{"formula": "aqueous cleavage of the Si-H bond of Si(OSiH3)3-H (a cluster model of silicon's native oxide) by water (helped by F⁻)", "case": "3 further explicit waters, etchant at 1 mol/L, associative path", "xc": "LC-ωPBE-D3(BJ)/SMD//B3LYP-D4", "remark": "this method missed its lab check", "relative Gibbs energy of the pre-reactive complex (25 °C, separated reactants as zero) [kJ mol⁻¹]": 43.4, "G(TS1) − G(separated reactants) for Si–O bond formation with H transfer at 25 °C [kJ mol⁻¹]": 66.0, "Gibbs free energy change for forming the intermediate adduct from the separated reactants at 25 °C [kJ mol⁻¹]": 65.5, "Gibbs free energy of TS2 (Si–H bond cleavage with H transfer) relative to the separated reactants at 25 °C [kJ mol⁻¹]": 98.7, "G_rel of the product complex (25 °C, reference: infinitely separated reactants) [kJ mol⁻¹]": -61.0}
{"formula": "alpha-quartz SiO2", "sg": "P3_221", "case": "arsenic–hydrogen defect pair (As_Si–H_i), net spin 1 μB at charge +1 and 0 μB at charge 0, in a metastable form at charge +1", "xc": "HSE06 hybrid DFT", "remark": "it has rearranged away from the named sites; one charge is never the lowest (negative U)", "(+1/0) donor level above the valence band [eV]": 1.37, "(+1/0) donor level below the conduction band [eV]": 6.45}
{"formula": "amorphous In-Zn oxide (In:Zn = 1:2)", "case": "In atom (with a share of the trapped electrons; neighbours O at 2.16, 2.16, 2.16 and 2.25 Å; nearest metal Zn at 2.87 Å; 1.77 Å from the defect) at an O vacancy (charge 0; the missing O was bonded to 2 In and 2 Zn; nearest metals Zn at 1.7 Å, In at 1.8 Å, In at 2.1 Å, Zn at 2.9 Å and Zn at 3.5 Å)", "xc": "r2SCAN ΔSCF", "remark": "not checked against measurements; a learned potential made the glass; it may ionize in a larger cell", "In 3d chemical shift in binding energy, referenced to the average of all In sites in the defect-free film [eV]": -0.57}
{"formula": "surface reaction N(CH3)2(ads) → CH3NCH2(ads) + H(ads) on ScSi(010) with mixed Sc/Si termination (c < a < b)", "xc": "harmonic transition-state theory on rev-vdW-DF2", "remark": "this method missed its lab check on barriers", "base-10 logarithm of the forward reaction rate constant in s⁻¹ at 200 °C": 4.3, "base-10 logarithm of the forward reaction rate constant in s⁻¹ at 300 °C": 5.8, "base-10 logarithm of the forward reaction rate constant in s⁻¹ at 400 °C": 6.9}
{"formula": "In-doped puckered GeSe monolayer, In on the Ge sublattice, free-standing", "xc": "rev-vdW-DF2", "stable charge state at midgap Fermi level [e]": -1}
{"formula": "MoP", "sg": "P-6m2", "case": "unsupported nanowire of diameter 1.2 nm with its axis along [10-10], made, 44 atoms per repeat, as Mo22P22", "xc": "r2SCAN meta-GGA", "remark": "magnetic here, unlike the bulk, perhaps spuriously", "mean change in bond length after relaxation, relative to the as-cut structure [%]": -0.6, "max. NW cross-sectional width (nucleus to nucleus) [angstrom]": 11.3}
{"formula": "gaseous RhClBr⁻", "case": "triplet, anion of: bromochlororhodium", "xc": "ωB97X-D3(BJ)", "E_ZPE [eV]": 0.041}
{"formula": "amorphous InGaZnO4", "case": "O atom (bonded to 1 In, 2 Ga and 1 Zn; to 2 Ga and 1 Zn without the defect; 3.08 Å from the defect) at interstitial H (charge -1; as a hydroxyl; nearest metals Ga at 2.4 Å, Ga at 2.5 Å, Ga at 2.7 Å, In at 2.8 Å and Ga at 2.9 Å)", "xc": "LAK on r2SCAN geometries", "remark": "such values missed their lab check; a learned potential made the glass; it may ionize in a larger cell; metals trap two of the electrons, and in HSE06 such forms are almost never as stable as charge +1", "¹⁷O NMR quadrupolar coupling parameter C_Q [MHz]": -1.72}
{"formula": "amorphous Ga-Zn-O with Ga:Zn = 1:5", "case": "H atom (of a hydroxyl; nearest O at 0.969 and 2.57 Å; its O has Zn at 2.01 Å (which has 4 O), Zn at 2.09 Å (4 O), Zn at 2.18 Å (4 O)) at interstitial H (charge +1; as a hydroxyl; nearest metals Zn at 2.6 Å, Zn at 2.7 Å, Zn at 2.8 Å, Zn at 3.0 Å and Zn at 3.0 Å)", "xc": "r2SCAN meta-GGA", "remark": "such values missed their lab check, which had only other elements; a learned potential made the glass; includes a lasting rearrangement of the glass", "²H QCC (C_Q) [MHz]": 0.292, "asymmetry parameter η of the electric field gradient tensor": 0.02}
{"formula": "Al-terminated D022 Al3Hf(001) with a flat, clean surface", "case": "primitive surface cell", "xc": "r2SCAN meta-GGA", "remark": "not checked against measurements", "electron band-switching probability on reflection": 0.12}
{"formula": "TeH + Br⁻ channel of DEA to gaseous TeHBr", "xc": "r2SCAN-D4//ωB97X-D3(BJ)", "remark": "not checked against measurements", "0 K thermochemical threshold energy [eV]": -1.25}
{"formula": "bare W(110)", "case": "Mo(CO)6 adsorbed on a full inhibitor layer of pyridine (bound by pyridine → C5H4N* + ½ H2; 4.7 per nm²), less one molecule per cell,, 1.48 nm² cell", "xc": "r2SCAN+rVV10", "remark": "not checked against measurements", "E_ads of the molecule (negative = bound) [eV]": -0.90}
{"formula": "the reaction TiF4* + SiI3* → TiF3* + SiFI3* on Si-terminated C49-TiSi2(021) (axes a < c < b)", "xc": "harmonic transition-state theory on RPBE//rev-vdW-DF2", "remark": "the surface itself rearranges; an adsorbate has partly split; further bonds break past the saddle", "log10 of the site-normalized forward rate constant in s⁻¹ at unit coverages, 200 °C": 7.4, "log10 of the site-normalized forward rate constant in s⁻¹ at unit coverages, 300 °C": 8.2, "log10 of the site-normalized forward rate constant in s⁻¹ at unit coverages, 400 °C": 8.7}
{"formula": "OH-terminated amorphous HfO2 (6.7 OH nm⁻²)", "case": "tetrakis(tert-butoxo)hafnium adsorbed on a full inhibitor layer of acetic acid (bound by AcOH + OH* → C2H3O2* + H2O; 6.7 per nm²), 1.19 nm² cell, gas at 10 Pa", "xc": "transition-state theory on optB88-vdW//r2SCAN+rVV10", "remark": "not checked against measurements; crowded by its periodic images; one patch of a glass that a learned potential made; with estimated vibrations", "log₁₀ of the equilibrium fractional surface coverage of the undissociated molecule at 250 °C, reactions excluded": -5.8}
{"formula": "AlH(N(CH3)3) on the Al/Co-terminated CoAl(110) surface", "xc": "rev-vdW-DF2", "remark": "this method missed its lab check", "formation energy (reference phases: Al(s), CH4(g), NH3(g), H2(g)) [eV]": 0.11}
{"formula": "monoclinic ZrO2", "case": "zirconium-site copper (CuZr), charge +1, spin 1, about C1 symmetry, nucleus: Zr with 7 O at 2.07 to 2.19 Å, 4.46 Å from the atom with the most spin", "xc": "PBEsol on HSE06 geometries", "remark": "hardly checked against measurements for such a metal; a lower, rearranged state exists; the isotropic part is numerically unsure by about 3 MHz; the isotropic part lacks core polarization", "a_iso(⁹¹Zr) [MHz]": 5.70}
{"formula": "gas-phase reaction Rh(C5Me5)(cod) → Rh(C5Me5) + cod", "case": "cod: 1,5-cyclooctadiene", "xc": "PBE0-D3(BJ)", "remark": "not checked against measurements", "ΔH_diss(298 K) of the bond [kJ mol⁻¹]": 373.3, "entropy of reaction, ΔS_rxn (T = 298 K, P = 1 bar) [J/(mol K)]": 218}
{"formula": "gas-phase reaction MoO2Cl → MoOCl + O", "xc": "CCSD(T)//PBE0-D3(BJ)", "remark": "not checked against measurements", "ΔHr(T = 298 K) [kJ mol⁻¹]": 604.4}
{"formula": "gas-phase dissociative electron attachment e⁻ + HfCp → Hf + Cp⁻", "xc": "PBE0-D3(BJ)//ωB97X-D3(BJ)", "remark": "not checked against measurements; an atom's spin-orbit lowering may be too small", "0 K thermochemical threshold energy [eV]": 2.54}
{"formula": "MgO", "sg": "Fm-3m", "case": "Ag migration by the interstitial mechanism, path: the lowest for long-range travel, charge +1", "xc": "r2SCAN meta-GGA", "remark": "a rival form or path lies close; not checked against measurements", "migration energy Em at ΔV/V0 = -1.5% (hydrostatic) [eV]": 0.087, "migration energy Em at ΔV/V0 = +1.5% (hydrostatic) [eV]": 0.087, "migration energy at -2% biaxial strain in the (001) plane for the most favorable orientation [eV]": 0.054, "lowest migration barrier over all orientations with uniaxial stress along [110] giving -1% strain [eV]": 0.064, "lowest migration barrier over all orientations with uniaxial stress along [110] giving +1% strain [eV]": 0.029}
{"formula": "amorphous In-Ga-Zn oxide (In:Ga:Zn = 1:1:2)", "case": "In atom (bonded to 5 O; to 6 O without the defect; 3.50 Å from the defect) at an O vacancy (charge 0; the missing O was bonded to 2 In and 2 Zn; nearest metals Zn at 1.7 Å, In at 1.8 Å, In at 2.5 Å, Zn at 2.6 Å and Zn at 3.5 Å)", "xc": "HSE06 on r2SCAN geometries", "remark": "such values missed their lab check, which had only other elements; a learned potential made the glass", "¹¹⁵In NMR quadrupolar coupling parameter C_Q [MHz]": 203}
{"formula": "CH3NC(CH3)N* + O* -> CH3C(N)NCH2* + OH* on Cu (111)", "xc": "harmonic transition-state theory on rev-vdW-DF2", "remark": "this method missed its lab check on barriers", "log10 of the site-normalized forward rate constant in s⁻¹ at unit coverages, 200 °C": 5.5, "log10 of the site-normalized forward rate constant in s⁻¹ at unit coverages, 300 °C": 6.6, "log10 of the site-normalized forward rate constant in s⁻¹ at unit coverages, 400 °C": 7.4, "log10(k_rev/s⁻¹) at 300 °C, per site at unit coverages": 8.0}
{"formula": "elementary step Ta(CH3)2(NH2)Cl2(ad) → Ta(CH3)(NH2)Cl2(ad) + CH3(ad) on ε-TaN(10-11) terminated by N atoms", "xc": "RPBE//rev-vdW-DF2", "reaction barrier measured from the adsorbed reactant [eV]": 0.42}
{"formula": "decomposition of surface-bound Rh(C2H5)(PF3)2 to surface-bound Rh(C2H4)(PF3)2 and hydrogen adatom on Rh(111)", "xc": "rev-vdW-DF2", "remark": "this method puts whole depositions too far uphill", "reaction energy E_rxn, non-interacting separate adsorbates [eV]": -0.28}